Simulation summary

B1 strontia, neutral V_Sr; r2SCAN; change in net magnetic moment per vacancy 1.97 μ_B
Er₂AgO₄ (erbium silver oxide) (Cmce, no. 64), neutral V_O; r2SCAN (remark: 4f moments left out); change in net magnetic moment per vacancy 0.00 μ_B
LaMoN₃ (lanthanum molybdenum nitride) (R3c, no. 161), neutral V_N; r2SCAN; change in net magnetic moment per vacancy 0.97 μ_B
triniobium tin (P4/mmm, no. 123), neutral V_Nb; r2SCAN; change in net magnetic moment per vacancy 0.00 μ_B
AcGaO₃ (actinium gallium oxide) (R3̄c, no. 167), neutral V_O; r2SCAN; change in net magnetic moment per vacancy 0.00 μ_B
Sr₅Bi₂Te₂ (strontium bismuth telluride) (Cmce, no. 64), neutral V_Te; r2SCAN+rVV10; change in net magnetic moment per vacancy 0.00 μ_B
MgCdTe2 (P-4m2), neutral Cd vacancy; r2SCAN; change in net magnetic moment per vacancy 0.00 μ_B
MnRh2Ga3 (P-3m1), neutral Mn vacancy; r2SCAN; change in net magnetic moment per vacancy 4.19 μ_B